DFT results

Compound	Space group	Method	Volume [Å3/atom]
Sc2BiSbSe2	P4mm	PBEsol	23.8